Calculations on BeMgN₄W₂ (space group R3m, rhombohedral) with B3LYP yield a magnetic moment of 0.00 μB/atom.

Calculations on Al₂TeZn (space group P4/mmm, tetragonal) with r²SCAN+rVV10 yield a magnetic moment of 0.00 μB/atom.

Calculations on IrTeI (space group Pmmn) with r²SCAN+rVV10 yield a magnetic moment of 0.00 μB/atom.

Calculations on Al₄AuCu (space group I4₁/amd, tetragonal) with DFT (r2SCAN) yield a magnetic moment of 0.00 μB/atom.

Calculations on BeClI (space group Immm, orthorhombic) with rev-vdW-DF2 yield a magnetic moment of 0.00 μB/atom.

Calculations on Ba₂Cd₃Sb₄ (space group C222, orthorhombic) with DFT (r2SCAN) yield a magnetic moment of 0.00 μB/atom.

With r²SCAN+rVV10, we obtain for Al₂As₂Mg (space group R3̄m, rhombohedral) a magnetic moment of 0.00 μB/atom.

With DFT (r2SCAN), we obtain for CuH₃Pd₂ (space group Imm2, orthorhombic) a magnetic moment of 0.00 μB/atom.